KLaTi2O6 (space group C2/m) by PBEsol+DMFT → maximum long-time d-shell magnetic moment in the paramagnetic phase 0.000 μB, maximum equal-time d-shell moment 1.202 μB
Nb10MnRe (space group I4/mmm) by PBEsol+DMFT → maximum long-time d-shell magnetic moment in the paramagnetic phase 0.402 μB, maximum equal-time d-shell moment 2.081 μB, QP mass enhancement 1.147
CoGa2Se4 (space group I-42m), -1.5% biaxial strain in the (001) plane by PBEsol+DMFT → maximum long-time d-shell magnetic moment in the paramagnetic phase 2.832 μB, maximum equal-time d-shell moment 2.872 μB
VS (space group Pnma), -1% biaxial strain in the (001) plane by PBEsol+DMFT → maximum long-time d-shell magnetic moment in the paramagnetic phase 0.355 μB, maximum equal-time d-shell moment 1.870 μB, QP mass enhancement 1.443
TiGa2Al (space group I4/mmm) by PBEsol+DMFT → maximum long-time d-shell magnetic moment in the paramagnetic phase 0.137 μB, maximum equal-time d-shell moment 1.660 μB, QP mass enhancement 1.146
Zr2RhZn (space group Fm-3m) by PBEsol+DMFT → maximum long-time d-shell magnetic moment in the paramagnetic phase 0.109 μB, maximum equal-time d-shell moment 1.248 μB, QP mass enhancement 1.044
TiRuO3 (space group R-3) by PBEsol+DMFT → maximum long-time d-shell magnetic moment in the paramagnetic phase 0.042 μB, maximum equal-time d-shell moment 1.141 μB
Ga2FeAsS3 (space group Cm), on the lattice of Ga2AlAsS3 by PBEsol+DMFT → maximum long-time d-shell magnetic moment in the paramagnetic phase 3.196 μB, maximum equal-time d-shell moment 3.313 μB